First-principles data

1. gaseous PMe2(iPr), name: isopropyldimethylphosphine: CCSD(T)//ωB97X-D3(BJ) (remark: not checked against measurements) adiabatic ionisation energy 7.69 eV
2. bare TiO2 anatase (101) surface, surface Ti atom (bonded to 5 O, and to Cl of the adsorbate; 0.5 Å below the adsorbate-free surface's top heavy atom; one of 3 alike) beside the adsorbed product of the step HfCl3* → HfCl2* + Cl* (earlier: HfCl4 dissociates at its bond to Cl), adsorbed at an areal density of 0.86/nm²: r²SCAN+rVV10 (remark: the product may have lower forms) minimum bond distance r_min(Ti–O) 1.82 Å, d_max(Ti–O) 2.15 Å, distance from surface Ti to the bonded Cl atom of the adsorbate 2.22 Å
3. initially clean AlN(10-10) after adsorption of 19.4 F atoms per nm², reaction F(g) → F(surface), 0.93 nm² slab cell: rev-vdW-DF2//r²SCAN+rVV10 (remark: not checked against measurements; a rebuilt layer, which a real surface needn't reach) average reaction energy from zero to this coverage -4.89 eV
4. beta-silicon nitride, zirconium dopant on a silicon site (ZrSi), charge -1, spin 1/2, about Cs symmetry, nucleus: Zr with 5 N at 2.02 to 2.70 Å, part of the defect and with the most spin: PBEsol on HSE06 geometries Voronoi spin population of the atom 0.431 electrons